We ran r2SCAN+rVV10 on the (001) surface plane of monoclinic Ca3Pb3Bi6Te16 (space group No. 12) and found that its specific surface energy is 0.21 J/m^2.

We ran r2SCAN on the (001) surface plane of monoclinic InAs3O9 (space group No. 14) and found that its specific surface energy is 0.54 J/m^2.

We ran r2SCAN on the (110) surface plane of tetragonal Ta3Re4Al (space group No. 139) and found that its specific surface energy is 3.59 J/m^2.

We ran r2SCAN on the (11-21) surface plane of hexagonal NdNiAl (space group No. 189) (spin polarization neglected) and found that its specific surface energy is 1.26 J/m^2.